Simulation summary

Compound  Symmetry  Case  Theory  Remark  Result
the gas-phase protolysis Rh(MeCp)(chd) + HI → Rh(chd)I + MeCpH  -  MeCpH: 1-methylcyclopentadiene, chd: 1,3-cyclohexadiene  PBE0-D3(BJ)//ωB97X-D3(BJ)  the same calculation in ωB97M-V missed its lab check on activation energies; the saddle lies below the separated products  enthalpy barrier at 298 K with respect to the free reactants on the singlet potential energy surface 32.7 kJ/mol
Al$_3$Ta  #139  D0₂₂ structure, uniaxial strain normal to (001), lateral dimensions fixed  DFT-r2SCAN  past the first instability in r2SCAN  volume change at 18% tensile strain 18.0 %; volume change at 21% tensile strain 21.0 %; volume change at 24% tensile strain 24.0 %; volume change at 27% tensile strain 27.0 %; volume change at 30% tensile strain 30.0 %
clean NiSi(010) (Pnma setting, b the shortest axis)  -  surface Ni atom (bonded to 5 Si, and to C and Ni of the adsorbate; 0.3 Å above the adsorbate-free surface's top heavy atom) beside intact adsorbed Ni(CO)4, θ = 0.89 nm⁻²  r²SCAN ΔSCF on r²SCAN+rVV10 geometries  its lab check passed, but had no case like this; the thin slab distorts; the surface is metastable, as it has a lower form; partly dissociated, with a bond stretched by over 18%; at best metastable, as a reacted form is lower  XPS chemical shift of Ni 2p3/2 from the substrate component -0.35 eV; initial-state term of ΔE$_B$(Ni 2p3/2) relative to the substrate line -0.17 eV; final-state component of the Ni 2p3/2 CLS (referenced to the substrate line) -0.18 eV
surface reaction SiBr$_3$(ads) → SiBr$_2$(ads) + Br(ads) on ScSi(010) with mixed Sc/Si termination (c < a < b)  -  -  RPBE//rev-vdW-DF2  further bonds break past the saddle  energy barrier for the surface reaction from the adsorbed initial state 0.03 eV
Ti(N(CH3)2)2Cl2 adsorbed on Si-terminated C54-TiSi2(111) precovered with 8.8 Si per nm²  -  1.82 nm² surface supercell  rev-vdW-DF2  this method missed its lab check on clean surfaces; the search may have missed a lower arrangement of the layer  chemisorption or physisorption energy (negative if bound) -0.85 eV
m-ZrO$_2$  -  defect pair of oxygen-site carbon and zirconium-site silicon, charge -1, spin 1/2, on the O site with 4 Zr at a mean 2.21 Å, about C1 symmetry, nucleus: Zr with 6 O at 2.04 to 2.30 Å and 1 C at 2.38 Å, 2.38 Å from the atom with the most spin  r²SCAN on HSE06 geometries  this charge is never the stable one; the isotropic part lacks core polarization; in a test radical the isotropic part was over 25% off the all-electron value  axial hyperfine parameter b of ⁹¹Zr (defined by A∥ = a + 2b) -10.9 MHz
orthorhombic (Pca2_1) HfO$_2$(111) ferroelectric capacitor with Ru(0001) electrodes at zero bias  -  6 cation planes thick, hcp Ru strained to fit the film, abrupt single-domain model, polarization counted from cubic fluorite, with 1/2 O removed and 1/2 F added for each outermost cation at its top interface, polarized away from the top interface  PBEsol on r²SCAN+rVV10 geometries  not checked against measurements  E$_⊥$ in the film (normal to the film plane, negative if opposing P) 3.0 MV/cm
m-HfO$_2$  -  hafnium-site osmium, charge +3, spin 1/2, about C1 symmetry, nucleus: O with 1 Os at 1.96 Å and 2 Hf at 2.14 to 2.16 Å, 1.96 Å from the atom with the most spin  DD-PBE0 on HSE06 geometries  -  ¹⁷O isotropic hyperfine coupling constant -1.39 MHz; ¹⁷O anisotropic HFCC A$_{aniso}$ (A∥ = A$_{iso}$ + 2A_aniso) -6.07 MHz; e²qQ/h for ¹⁷O -6.98 MHz; local spin population from Voronoi analysis 0.022 electrons
2H-MoSe2 (P63/mmc) with S on 2.08% of the Se sites (6.7×10²⁰ cm⁻³)  -  bulk layered crystal, periodic array of neutral dopants, at the undoped r2SCAN+rVV10 lattice, no spin-orbit coupling  HSE06 on r²SCAN+rVV10 geometries  not checked against measurements  shift of the valence band maximum on doping, referenced to the host atomic cores 0.006 eV; unfolded weight at the valence band edge E$_v$ 100 %; S contribution to the valence band maximum 0.7 %; E$_C$(doped) − E$_C$(undoped) with the host cores aligned 0.009 eV; retained spectral weight at the conduction band minimum (CBM) 99 %; proportion of the CBM wavefunction residing on S 0.4 %
C diffusion into the Ti(0001) surface  -  1.9 C/nm², most stable site at depth ≤ 2.15 Å → most stable site at 2.15–4.3 Å depth  rev-vdW-DF2  this method missed its lab check; magnetic, but relaxed without spin; a whole plane shifted sideways, so it may depend on the slab's size  zero-point-exclusive overall barrier height 1.20 eV; zero-point energy (ZPE) contribution to the activation barrier -0.04 eV; frequency prefactor evaluated at 300 °C 9.4e+12 s⁻¹
O vacancy in amorphous In–Ga–Zn–O with a cation ratio In:Ga:Zn of 2:1:1  -  realization no. 3 of the 171-atom cell  r²SCAN + transition-state theory  a learned potential made the glass; not checked against measurements  common logarithm of the pre-exponential diffusion constant D₀ in cm² s⁻¹, charge state +2, 100 to 400 °C 0.0
clean Al(111) surface  -  C atom (in C8H13Pt; bonded to H, 2 C and Pt; one of 4 alike) of the adsorbed product of the step Pt(MeCp)Me3 → Pt(MeCp)Me2* + Me*, θ = 0.91 nm⁻²  PBEsol ΔSCF on r²SCAN+rVV10 geometries  its lab check passed, but had no case like this; the product may have lower forms  binding energy of the C 1s photoemission line (zero at the Fermi level, calibrated using one measured line) 284.57 eV
AuAl2  Fm-3m  interstitial Br, under 1 bar of Br2, if no compound forms  PBEsol on rescaled r²SCAN geometries  not checked against measurements; the lowest interstitial has a host atom off its site, which may take a high barrier to reach; in the undisturbed crystal it would dissolve less, bind to vacancies much more strongly and perhaps move faster  log10 of the bromine solubility (atoms per host atom) at 100 °C -41.6; log10 of the bromine solubility (atoms per host atom) at 400 °C -24.7; log10 of the bromine solubility (atoms per host atom) at 800 °C -16.9
Ge(100)-(2×1), with one H on each dimer atom  -  etch step (*Ge)2(*GeH)GeH + F2(g) → (*Ge)2(*GeH)GeF + HF(g) (F2 replacing H), 1.28 nm² cell  r²SCAN+rVV10  this method missed its lab check on barriers; a lower path may exist; for an etchant aimed at that atom, though a free one may go elsewhere; no saddle was found; the molecule's second half may instead land elsewhere or escape  maximum energy increase from any state to any later state along the reaction path, counting desorption 0.21 eV
amorphous SiO2 of low density  -  reaction Si-O + H2 → Si-H + H-O of one molecule with one Si-O bond, mean over 3 typical bonds  PBE0-D3(BJ) on r²SCAN+rVV10 geometries  barely checked against measurements; the glass is a bond-switching model; probably about 0.2 eV too low, to judge by coupled cluster on molecules; at some sites the attacked bond doesn't fully break  transition-state energy relative to the gas-phase molecule and pristine glass 2.50 eV; energy barrier relative to the most stable pre-reaction complex at the bond 2.60 eV
Si self-diffusion along the Σ3 (112)[1-10] symmetric tilt grain boundary in diamond-cubic Si  -  charge 0  DD-PBE0  not checked against measurements  E$_{vf}$ of Si 3.19 eV; energy of formation of a Si self-interstitial 2.32 eV